DLPNO-CCSD(T)/CBS//B3LYP-D4 plus ωB97M-V/SMD solvation run on reaction of the F⁻ anion with the silicon nitride model compound Si(NHSiH₃)₂(OH)-NHSiH₃ to break the Si–N bond under aqueous conditions, 3 extra explicit H2O, [etchant] = 1 M, associative pathway (remark: this method missed its lab check; the change with temperature is unreliable; ωB97M-V's Si-N barriers are far below those from measured etch rates) finished: log10(k_Eyring/s⁻¹) per bond at 80 °C with 1 mol/L etchant = 0.5
r²SCAN-D4/SMD//B3LYP-D4 run on aqueous Hf(OH)₃-OHf(OH)₃ + HBr reaction (Hf–O cleavage, HfO₂ cluster model), 3 extra explicit H2O, [preassociated etchant] = 1 M, via initial coordination of the entering group to the metal (remark: this method missed its lab check; the change with temperature is unreliable; the metal has fewer neighbors than in many solids, so may react far more easily than its film; the metal may hold too few waters; ωB97M-V's barriers on metals are below measured ones; forms with a further bridge, which can be much lower, were left out) finished: log10 of the pseudo-first-order Eyring rate constant per bond in s⁻¹ at 80 °C and 1 mol/L preassociated etchant = 5.3
ωB97M-V/C-PCM//B3LYP-D4 run on aqueous cleavage of the Si-N bond of Si(NH2)2F-NHSiH3 (a cluster model of silicon nitride) by H2O2 (keeping its O-O bond), 3 extra explicit H2O, [etchant] = 1 M, associative pathway (remark: this method missed its lab check; the change with temperature is unreliable; probably overstates the barrier, as another protonated group would leave first; ωB97M-V's Si-N barriers are far below those from measured etch rates) finished: log10(k_Eyring/s⁻¹) per bond at 80 °C with 1 mol/L etchant = 1.6
ωB97M-V/C-PCM//B3LYP-D4 run on aqueous cleavage of the Si-Ge bond of SiH-Ge at a corner of a ten-atom cage cut from silicon and capped with H, as on a (111) face, with Si elsewhere (a cluster model of SiGe) by OH⁻, microsolvated by 3 additional H2O, c(etchant) = 1 mol/L, direct path without an adduct (remark: this method missed its lab check; the change with temperature is unreliable; ωB97M-V's barriers for Ge and SiGe are far above those from measured etch rates) finished: log10(k_Eyring/s⁻¹) per bond at 80 °C with 1 mol/L etchant = 4.2
LC-ωPBE-D3(BJ)/SMD//B3LYP-D4 run on Si–Ge bond oxidation in Si(GeH₃)₂(OH)-GeH₃ (SiGe model cluster) by aqueous HO₂⁻, reactants plus 3 explicit H2O, etchant conc. 1 M, multistep oxidative route (remark: this method missed its lab check; the change with temperature is unreliable; ωB97M-V's barriers for Ge and SiGe are far above those from measured etch rates) finished: log10(k_Eyring/s⁻¹) per bond at 80 °C with 1 mol/L etchant = 4.2
r²SCAN-D4/SMD//B3LYP-D4 run on aqueous cleavage of the Si-O bond of SiF3-OB(OH)3⁻ (a cluster model of borosilicate glass) by HF with H3O⁺, associative route in 1 M pre-associated etchant with 3 extra explicit solvent waters (remark: this method missed its lab check; the change with temperature is unreliable) finished: log10 of the pseudo-first-order Eyring rate constant per bond in s⁻¹ at 80 °C and 1 mol/L preassociated etchant = 8.5
LC-ωPBE-D3(BJ)/SMD//B3LYP-D4 run on Si-O bond-breaking reaction of the SiON model cluster Si(NH₂)₃-OSiH₃ by acid hydrolysis with H₃O⁺ as the aqueous etchant, 3 extra explicit H2O, [etchant] = 1 M, associative pathway (remark: this method missed its lab check; the change with temperature is unreliable; probably overstates the barrier, as another protonated group would leave first) finished: log10(k_Eyring/s⁻¹) per bond at 80 °C with 1 mol/L etchant = -3.2, log10(k_Eyring/s⁻¹) per bond at 160 °C with 1 mol/L etchant = -0.4
LC-ωPBE-D3(BJ)/SMD//B3LYP-D4 run on the aqueous cleavage of the Si-F bond of SiH2(SiH3)-F (a cluster model of silicon after a halogen's etch) by OH⁻, 3 further explicit waters, etchant at 1 mol/L, associative path (remark: this method missed its lab check; the change with temperature is unreliable; rough, as its top isn't a saddle) finished: log10(k_Eyring/s⁻¹) per bond at 80 °C with 1 mol/L etchant = 6.2
r²SCAN-D4/SMD//B3LYP-D4 run on F⁻ attack on a ZrF₃-OZr(OH)₃ cluster representing ZrO₂ with Zr–O bond rupture in aqueous medium, explicit solvation by 3 further H2O, 1 mol dm⁻³ etchant, mechanism in which the metal first coordinates the new ligand (remark: this method missed its lab check; the change with temperature is unreliable; the metal has fewer neighbors than in many solids, so may react far more easily than its film; the metal may hold too few waters; ωB97M-V's barriers on metals are below measured ones; forms with a further bridge, which can be much lower, were left out) finished: log10(k_Eyring/s⁻¹) per bond at 80 °C with 1 mol/L etchant = 3.2
PBE0-D3(BJ)/SMD//B3LYP-D4 run on the aqueous cleavage of the Si-F bond of Si(SiH3)3-F (a cluster model of silicon after a halogen's etch) by H3PO4, 3 further explicit waters, etchant at 1 mol/L, associative path (remark: this method missed its lab check; the change with temperature is unreliable) finished: log10(k_Eyring/s⁻¹) per bond at 80 °C with 1 mol/L etchant = 1.5, log10(k_Eyring/s⁻¹) per bond at 160 °C with 1 mol/L etchant = 1.6
ωB97M-V/C-PCM//B3LYP-D4 run on the aqueous cleavage of the Si-H bond of Si(SiH3)(OH)2-H (a cluster model of silicon) by HF, 3 further explicit waters, etchant at 1 mol/L, associative path (remark: this method missed its lab check; the change with temperature is unreliable) finished: log10(k_Eyring/s⁻¹) per bond at 80 °C with 1 mol/L etchant = 1.6
PBE0-D3(BJ)/SMD//B3LYP-D4 run on aqueous cleavage of the Ti-N bond of Ti(NH2)3-NHTi(NH2)3 (a cluster model of a nitrogen-rich nitride of Ti) by H2O2 (keeping its O-O bond), explicit solvation by 3 further H2O, 1 mol dm⁻³ etchant, mechanism in which the metal first coordinates the new ligand (remark: this method missed its lab check; the change with temperature is unreliable; another path, with a much lower barrier, may be taken instead; the metal has fewer neighbors than in many solids, so may react far more easily than its film; the metal may hold too few waters; ωB97M-V's barriers on metals are below measured ones; forms with a further bridge, which can be much lower, were left out) finished: log10(k_Eyring/s⁻¹) per bond at 80 °C with 1 mol/L etchant = 6.5
r²SCAN-D4/SMD//B3LYP-D4 run on the aqueous cleavage of the Si-O bond of Si(OH)2-O in the ring Si(OH)2O(SiH2O)4 (a cluster model of SiO2) by acid hydrolysis with H3O⁺, 3 further explicit waters, etchant at 1 mol/L, associative path (remark: this method missed its lab check; the change with temperature is unreliable; probably too high, as the hydronium must stay beside the bond) finished: log10(k_Eyring/s⁻¹) per bond at 80 °C with 1 mol/L etchant = -1.1, log10(k_Eyring/s⁻¹) per bond at 160 °C with 1 mol/L etchant = -0.6
ωB97M-V/C-PCM//B3LYP-D4 run on hydrolytic cleavage of the silicon–nitrogen bond of the SiCN model compound Si(CH₃)(NH₂)₂-NHSiH₃ by H2O in an aqueous medium, 3 additional explicit water molecules, pure water, associative mechanism (remark: this method missed its lab check; the change with temperature is unreliable; ωB97M-V's Si-N barriers are far below those from measured etch rates) finished: base-10 logarithm of the per-bond Eyring rate (s⁻¹) in neat water at 80 °C = -0.6, base-10 logarithm of the per-bond Eyring rate (s⁻¹) in neat water at 160 °C = 0.3
DLPNO-CCSD(T)/CBS//B3LYP-D4 plus ωB97M-V/SMD solvation run on wet-etch step in which aqueous F⁻ breaks the Si-H bond on silicon (modeled as the cluster Si(SiH₃)₂(OH)-H), 3 extra explicit H2O, [etchant] = 1 M, associative pathway (remark: this method missed its lab check; the change with temperature is unreliable) finished: log10(k_Eyring/s⁻¹) per bond at 80 °C with 1 mol/L etchant = -2.8
LC-ωPBE-D3(BJ)/SMD//B3LYP-D4 run on aqueous oxidation of the Si-Si bond of SiH2(OH)-Si(SiH3)2GeH3 (a cluster model of SiGe) by peracetic acid, reactants plus 3 explicit H2O, etchant conc. 1 M, multistep oxidative route (remark: this method missed its lab check; the change with temperature is unreliable) finished: log10(k_Eyring/s⁻¹) per bond at 80 °C with 1 mol/L etchant = -3.2